F4Nb (space group I4/mmm, #139) (bands: r2scan) was studied in r2SCAN, where its frontier d-band width W equals 2.08 eV, its largest hopping integral in the frontier d bands equals 0.255 eV and its spread of the on-site energies of the frontier d orbitals equals 0.00 eV. Within PBEsol, F6Fe2Pb (space group C2/c, #15) is found to have a frontier d-band width W of 1.50 eV, a largest hopping integral in the frontier d bands of 0.180 eV and a spread of the on-site energies of the frontier d orbitals of 0.96 eV.